amorphous In2O3, O atom (bonded to 4 In; 2.91 Å from the defect) at an O vacancy (charge 0; the missing O was bonded to 3 In; nearest metals In at 1.5 Å, In at 2.0 Å, In at 2.3 Å, In at 3.4 Å and In at 3.6 Å)
functional: HSE06 on r2SCAN geometries
remark: such values missed their lab check; a learned potential made the glass; it may ionize in a larger cell
¹⁷O quadrupolar coupling constant C_Q: 4.70 MHz

CH3NH2* → CH3* + NH2* on Mo(110)
functional: RPBE//rev-vdW-DF2
remark: not checked against measurements
ΔEr (each adsorbed species calculated separately): -0.91 eV

a free-standing (0001) film of 4 cation layers cut from hexagonal (P-3m1) La2O3, indexed on a 3.9 × 3.9 × 6.1 Å cell, at +2% biaxial strain, bare
functional: HSE06 on r2SCAN+rVV10 geometries
remark: not checked against measurements; the k-mesh can miss a band edge
average ionization potential of the two surfaces: 6.06 eV
Eea averaged over the two sides: 1.05 eV
theoretical energy gap (counting any surface states): 5.01 eV

reaction RuCp2* + O* → Ru(Cp)* + cyclo[CH(O)CHCHCHCH]* on Ru(0001)
functional: RPBE//rev-vdW-DF2
remark: the path may rise further; only an estimate, as no saddle converged
reaction barrier referenced to the separately adsorbed reactants: 1.43 eV

β-Si3N4(0001) with 6.0 OH/nm² and 6.0 NH/nm², tricarbonyl(trimethylenemethane)ruthenium adsorbed on a full inhibitor layer of (dimethylamino)trimethylsilane (bound by SiMe3(NMe2) + H* → SiC3H9* + C2H7N; 2.0 per nm²), less one molecule per cell,, surface cell area 1.50 nm², p = 10 Pa
functional: transition-state theory on rev-vdW-DF2//r2SCAN+rVV10
remark: not checked against measurements; the slab has a lower form; with estimated vibrations
log10 of the equilibrium fractional coverage by the intact molecule at 250 °C, ignoring reactions: -9.0

amorphous In-Ga-Zn oxide (In:Ga:Zn = 3:1:2), O atom (bonded to 1 In, 1 Ga and 1 Zn; 2.87 Å from the defect) at an O vacancy (charge +2; the missing O was bonded to 1 In and 3 Zn; nearest metals Zn at 2.2 Å, In at 2.3 Å, Zn at 2.5 Å, Zn at 2.5 Å and Zn at 3.4 Å)
functional: r2SCAN
remark: such values missed their lab check; a learned potential made the glass
¹⁷O quadrupolar coupling constant C_Q: 5.64 MHz
quadrupole asymmetry parameter η: 0.54

reaction Al(CH2CHCH2)(N(CH3)2)* → Al(N(CH3)2)* + CH2CHCH2* on Al/Rh-terminated RhAl(110)
functional: harmonic transition-state theory on rev-vdW-DF2
remark: this method missed its lab check on barriers
log10(k1/s⁻¹), forward step, T = 200 °C: 7.2
log10(k1/s⁻¹), forward step, T = 300 °C: 8.4
log10(k1/s⁻¹), forward step, T = 400 °C: 9.3
log10 of the reverse reaction rate per site in s⁻¹ at unit coverages and 300 °C: 5.7

ethanethiol adsorbed on clean Ti(0001), non-dissociative adsorption, θ = 0.84 nm⁻²
functional: rev-vdW-DF2
remark: the program warned about an electronic state; at best metastable, as a reacted form is lower in r2SCAN+rVV10
length of the shortest adsorbate-to-surface S-Ti bond: 2.46 Å

gas-phase electron-impact dissociative ionization Zn(O2CH) + e⁻ → Zn⁺ + O2CH + 2e⁻
functional: CCSD(T)//ωB97X-D3(BJ)
remark: not checked against measurements
thermodynamic threshold (T = 0 K): 11.75 eV

amorphous In-Ga-Zn-O (In:Ga:Zn = 1:1:2), O atom (bonded to 2 In, 1 Ga and 1 Zn at 1.86 to 2.23 Å), pristine structure from quench run 5
functional: r2SCAN with semicore states
remark: such values missed their lab check; a learned potential made the glass; the sign means little, as η is near 1
¹⁷O quadrupolar coupling constant C_Q: 2.62 MHz

single gas-phase pair of neutral Si and Cd atoms, lowest electronic state found, relative to the separated-atom limit
functional: scalar-relativistic CCSD(T)
remark: not checked against measurements
E_int at R = 1.1 Å: 68.16 eV
E_int at R = 1.2 Å: 44.26 eV
E_int at R = 1.3 Å: 29.30 eV
E_int at R = 1.4 Å: 19.60 eV
E_int at R = 1.5 Å: 13.11 eV
E_int at R = 1.6 Å: 8.681 eV

single gas-phase pair of neutral V and Rh atoms, collision: head-on, energy: CM frame, electronic state: lowest found
functional: scalar-relativistic r2SCAN
remark: not checked against measurements
distance of closest approach at 300 eV: 0.800 Å
distance of closest approach at 1000 eV: 0.595 Å
distance of closest approach at 3000 eV: 0.4114 Å